Computed values

When the Sc-Cu-Sn compound ScCuSn (P63mc, no. 186) is calculated with r²SCAN, the electronic density of states near the Fermi level (within about 0.2 eV) is 0.171 states/eV per atom, the unscreened plasma energy averaged over polarisation directions is 1.998 eV, the intraband plasma energy for polarisation parallel to the basal plane is 2.223 eV, the c-axis unscreened plasma energy is 1.448 eV, the orientation-averaged ρλ product is 59.85 10⁻¹⁶ Ω m² and the bulk resistivity × MFP, basal plane is 49.67 10⁻¹⁶ Ω m².
When the Rh-Mg compound Rh5Mg (Cmmm, no. 65) is calculated with PBEsol+DMFT, the largest paramagnetic-state d-shell local moment at long times is 0.161 Bohr magnetons, the max. d-shell μ_inst is 1.284 Bohr magnetons and the ratio of the quasiparticle effective mass to the band mass is 1.247.
When B7N6As (R3m, no. 160) is calculated with PBEsol, the formation energy per atom is -0.90 eV atom⁻¹.
When Ba2MgCdAu4Zn2 (C222, no. 21) is calculated with MACE-MPA-0 (machine-learned potential), the speed of sound (shear waves, polycrystal) is 1.361 km/s and the Debye temperature (elastic) is 155.9 K.
We ran LDA on the Cu-In compound Cu2In (Cmcm, no. 63) (+1.5% equibiaxial strain in (001)) and found that its cell volume per atom is 14.6 Å3/atom.
We ran r²SCAN on the Nb-Fe compound Nb5Fe (P4/mmm, no. 123) (+1.6% equibiaxial strain in (001)) and found that its cell volume per atom is 17.2 Å3/atom.
When tin telluride (Sn3Te4) (R-3m, no. 166) is calculated with r2SCAN+SOC (remark: doubtful: it includes the strain energy of another functional's geometry), the formation energy per atom is -0.22 eV atom⁻¹.
When Ba3Mg3SbAs2H3 (R3, no. 146) is calculated with r2SCAN+D3(BJ), the hole effective mass (harmonic mean over directions) is 0.612 m_0.
When TaNbSb2 (Pmm2) is calculated with r2SCAN+SOC, the cell volume per atom is 21.2 Å3/atom.
When the Nb-Cr-Mn compound Nb2CrMn (Fm-3m, no. 225) (+2% strain along the [001] axis, no transverse cell relaxation) is calculated with PBEsol, the lowest optical phonon frequency at Γ (imaginary shown as negative) is 219.1 cm⁻¹.
We ran HSE06 on strontium barium bromide (SrBaBr2) (R-3m, no. 166) (fixed SrCaBr2 cell) and found that its electronic density of states near the Fermi level (within about 0.2 eV) is 0.598 states/eV per atom and its average Fermi velocity is 3.616 10⁵ m/s.
When CsKCd2AsP (C2/m, no. 12) is calculated with r²SCAN, the average bond length from P to its 3 closest atoms is 2.551 Å and the average bond length from As to its 3 closest atoms is 2.630 Å.
When t-Se (-2% equibiaxial strain in (10-10)) is calculated with rev-vdW-DF2, the lowest optical phonon frequency at Γ (imaginary shown as negative) is 125.8 cm⁻¹, the average κ_L at 300 K is 2.652 W/m·K, the κ_L (⊥ c, 300 K) is 1.714 W/m·K, the lattice thermal conductivity parallel to c (300 K) is 4.530 W/m·K and the directionally averaged lattice thermal conductivity at 300 K without isotope scattering is 2.700 W/m·K. In experiments on unstrained Se (P3121), the thermal conductivity is 2.04 W/(m K) (300 K). In experiments on unstrained Se (gray (trigonal), P3121), the thermal conductivity is 1.31 W/(m K) (in the basal plane, 298 K) and the thermal conductivity is 4.52 W/(m K) (along c, 298 K).
We ran rVV10 on SnMoS2Te2 (P-6m2, no. 187) and found that its formation energy per atom is -0.22 eV atom⁻¹.
We ran r²SCAN on the V-W-Ru compound V3WRu2 (P4/mmm, no. 123) and found that its cell volume per atom is 13.7 Å3/atom.
We ran r²SCAN on Zn7S5SeTe (R3m, no. 160) and found that its electronic density of states near the Fermi level (within about 0.4 eV) is 0.119 states/eV per atom.
When the Y-Ag-In compound Y4AgIn (P4/mmm, no. 123) is calculated with r²SCAN, the formation energy per atom is -0.31 eV atom⁻¹.
We ran SG4 on the Nb-W compound NbW5 (P-3m1, no. 164) and found that its cell volume per atom is 16.0 Å3/atom.
We ran PBEsol on RbKH2Cl4 (I422) and found that its formation energy per atom is -1.34 eV atom⁻¹.
We ran r2SCAN+D3(BJ) on ZrS2Br2 (C2/m, no. 12) (+2% equibiaxial strain in (001)) and found that its theoretical lowest direct band-gap energy E_dir is 1.692 eV.
When tungsten aluminum carbide (W8AlC3) (P422, no. 89) is calculated with MACE-MPA-0 (machine-learned potential), the cell volume per atom is 12.7 Å3/atom.
When tin platinum oxide (SnPtO4) (Cmmm, no. 65) is calculated with optB88-vdW, the cell volume per atom is 12.1 Å3/atom.
When the Ti-Cu-Pd compound Ti2CuPd5 (I4/mmm, no. 139) is calculated with HSE06 (remark: doubtful: the cell and its end members may not have kept one structure), the E_mix (ref. TiPd3 and TiCu3, both Pm-3m) is -32.81 meV atom⁻¹.
We ran r²SCAN on GaAlS2Se (Cm, no. 8) (+0.5% equibiaxial strain in (100)) and found that its static relative permittivity is 8.4.